First-principles data

chalcopyrite BeGeAs2, bands: hse06, direction: fastest, kelvin: 300, field: 100, length: 50 by ensemble Monte Carlo (on r²SCAN's valleys corrected by HSE06) → electron mobility parallel to the electric field (Monte Carlo) 680 cm²/(V s)
hafnium triselenide (HfSe3) in P21/m, monoclinic by ensemble Monte Carlo (on r²SCAN's valleys corrected by HSE06) (remark: with couplings borrowed from higher states) → electron mobility parallel to the electric field (Monte Carlo) 150 cm²/(V s), average electron energy at 100 kV/cm 0.076 eV, average electron velocity over the first 50 nm at 100 kV/cm 0.99 10⁷ cm/s, electron drift velocity at 100 kV/cm 0.99 10⁷ cm/s